DFT results

With HSE06+D3(BJ), we obtain for Pt4S6SeTe (P3m1) a density of states within about 0.4 eV of the Fermi level of 0.085 states/eV per atom.

Calculations on a neutral Ti-on-Sc antisite defect (TiSc) in tetragonal ScHf2Zr4Ti (P4/mmm, No. 123) (supercell of 32 atoms) with r²SCAN+SOC yield a density of states within about 0.4 eV of the Fermi level of 1.414 states/eV per atom.

Calculations on monoclinic Pb4Sn2Te3Se3 (C2/m, No. 12) with r2SCAN meta-GGA yield a mean electron mass of 0.14 electron masses.

With HSE06 hybrid DFT, we obtain for a (11-20)-oriented surface of rhombohedral cesium hexafluoroaurate(V) (CsAuF6) (R-3m, No. 166) (d_slab = 12.1 Å) a mean distance to the nearest neighbour of 2.053 Å, a distance between the film's outermost nuclei of 10.83 Å and a shortest distance between two atoms of 1.888 Å.

With DFT (PBEsol), we obtain for tetragonal Ba2TaS2Se2 (I4/mmm, No. 139) a density of states within about 0.4 eV of the Fermi level of 0.371 states/eV per atom.

With r²SCAN+rVV10, we obtain for rhombohedral LaFe2Si (R-3m, No. 166) a volume of 18.6 Å³ per atom.

With HSE06 hybrid DFT, we obtain for monoclinic Mg2ZnS3 (Cc, No. 9) a theoretical widest gap near the Fermi level of 4.069 eV and a theoretical gap between filled and empty levels of 4.069 eV.

With r2SCAN meta-GGA, we obtain for monoclinic Na3Tl2Br5 (C2/m, No. 12) a lattice constant a of 15.68 Å, a lattice constant b of 4.368 Å and a lattice constant c of 11.21 Å.